BeZnLi₄O₄ (I222) by DFT (r2SCAN) => formation energy -2.03 eV atom⁻¹
PbTeI₂ (P2₁/m) by r2SCAN+rVV10 => formation energy -0.43 eV atom⁻¹